Computed values

Formula & Symmetry & Case & Theory & Remark & Conduction band minimum below the vacuum level [eV] & experiment \\
\hline
SnGe3 & Pmn21 & (100) surface, 8.4 Å film, hydrogen-capped & PBE & - & 3.56 & - \\
trigonal CdHgS$_{2}$ & P3m1 & (11$\bar{2}$0)-oriented surface, 8.3 Å thick & PBEsol & - & 4.55 & - \\
hexagonal BN & P$\bar{6}$m2 & isolated sheet, layer count 1 & LDA & - & 1.49 & BN (cubic, F-43m): electron affinity = -0.3 eV \\
rhombohedral Ca$_{2}$F$_{3}$Cl & R3m & (11$\bar{2}$0)-oriented surface, 3.9 Å thick & PBE & - & 1.76 & - \\
wurtzite InN & P6$_{3}$mc & (10$\bar{1}$0)-oriented surface, 12.2 Å thick & r²SCAN & - & 4.87 & InN (P63mc): electron affinity = 5.8 eV (approximate value) \\
rhombohedral Al$_{2}$TeSe & R3m & isolated sheet, layer count 1 & r2SCAN+rVV10 & doubtful & 3.60 & - \\
CdSe & - & (10-10) film, about 11 Å thick & HSE06 & - & 4.13 & - \\
trigonal SnSi$_{2}$Ge$_{3}$ & P3m1 & (11$\bar{2}$0)-oriented surface, 8.2 Å thick hydrogen-passivated film & PBE & - & 3.50 & - \\